Computed values

| formula | case | functional | remark | quadrupole coupling eQVzz/h of ¹⁷O [MHz] |
|---|---|---|---|---|
| ferroelectric orthorhombic hafnium oxide | tantalum–hydrogen defect pair (Ta_{Hf}–H_{i}), charge -3, spin 1/2, about C1 symmetry, nucleus: O with 3 Hf at 2.04 to 2.61 Å and 1 Ta at 2.11 Å, 2.11 Å from the atom with the most spin | r2SCAN on HSE06 geometries | the electron may be partly the host's own; the sign means little, as η is near 1 | 1.57 |